Computed values

1. reaction [SbF(OH)3]⁻ + HF ⇌ [SbF2(OH)2]⁻ + H2O in aqueous solution: ωB97M-V/C-PCM//B3LYP-D4 with no outer waters (remark: not checked against measurements, and ωB97M-V/SMD's mean absolute error on binding constants is 8.1 log units) log Keq at 25 °C 10.0
2. the reaction CHCHC(CHC)CHC* → CCHCCHC* + C2H2* on Ni(111): harmonic transition-state theory on rev-vdW-DF2 (remark: this method missed its lab check on barriers) lg(k_fwd/s⁻¹) at 200 °C 4.0, lg(k_fwd/s⁻¹) at 300 °C 5.6, lg(k_fwd/s⁻¹) at 400 °C 6.8, log10 of the site-normalized backward rate constant in s⁻¹ at unit coverages, 300 °C 4.1
3. the gas-phase dissociative electron attachment e⁻ + WF4Cl2 → WF3Cl2⁻ + F: PBE0-D3(BJ)//ωB97X-D3(BJ) (remark: not checked against measurements) minimum energy thermochemically required for the reaction at 0 K 1.44 eV
4. wurtzite Al0.67Sc0.33N alloyed with Ca and Si at 2.08% and 2.08% of the cation sites, respectively, fully relaxed, single Al30Sc16SiCaN48 SQS: PBEsol κ⊥ (static, perpendicular to c, fixed strain) 10.11, static k value along c at fixed strain 13.98